Computed values

Within rev-vdW-DF2, the reaction AlCpI* → AlI* + (Cp)* on Al-terminated γ-TiAl(110) (remark: this method puts whole depositions too far uphill) is found to have a ΔE_rxn (species adsorbed separately) of 0.21 eV.

Within rev-vdW-DF2, O loss from MoO(N(CH3)2)* on the Mo(321) facet giving Mo(N(CH3)2)* + O* (remark: this method puts whole depositions too far uphill) is found to have a ΔE_rxn (species adsorbed separately) of 0.08 eV.

Within RPBE//rev-vdW-DF2, *AlBrI3 → *AlI3 + *Br on Al3Ta(110) (Al-terminated) (remark: this method puts whole depositions too far uphill; a bond is so stretched that an adsorbate may be little more than its pieces) is found to have a ΔE_rxn (species adsorbed separately) of -0.85 eV.

Within optB88-vdW//rev-vdW-DF2, the reaction Ni(CH2CHCH2)(Cp)* → Ni(cyclo[CCHCHCHCH])(CH2CHCH2)* + H* on Al/Ni-terminated NiAl(110) precovered with 3.2 I per nm² (surface cell area 0.94 nm²) (remark: this method puts whole depositions too far uphill; the layer rearranges into a higher form than its reference, and a lower one may exist) is found to have a ΔE_rxn (species adsorbed separately) of -0.32 eV.